Simulation summary

Crystal, Symmetry, lab value, Theory, Result
cubic WO3, -, "WO3 (P21/c): smallest direct gap 3.5 eV (direct optical gap, photoelectrochemical)", DFT (PBEsol), theoretical direct band gap 1.612 eV
Ta2Nb2CN3, "Cmmm, No. 65", -, PET-MAD-S 1.6 (machine-learned potential), G_VRH 130.5 GPa; E_Hill 339.6 GPa; Poisson's ratio (Hill) 0.302; longitudinal wave velocity of the polycrystalline aggregate 6.343 km/s; transverse acoustic velocity v_T in polycrystalline form 3.380 km/s; Debye temperature Θ_D from the average sound velocity 506.5 K
Ge3Si, "P3m1, No. 156", -, PET-OMAD-S (machine-learned potential), min. optical phonon freq. at Γ (imag. as negative) 51.14 cm^-1
HfGeSi2O8, "I-4m2, No. 119", -, LAK, direction-averaged hole mass m_h (harmonic mean) 2.140 mₑ